First-principles data

Within ωB97X-D3(BJ), the gas-phase ligand exchange Rh(CH3)2Cl + Al(CH3)3 → Rh(CH3)3 + Al(CH3)2Cl is found to have a length of the reacting Rh–Cl bond in the first reactant of 2.19 Å, a Mayer's bond order for the reacting rhodium-chlorine bond in the first-listed reactant of 1.00, a net charge on the Rh atom in reactant 1 by Hirshfeld partitioning of 0.41 e, an Al–C bond length (reacting bond, second reactant) of 1.96 Å, a second-reactant Mayer bond order for the Al–C bond that undergoes reaction of 1.05 and a Hirshfeld partial charge on the Al atom of the second reactant of 0.59 e.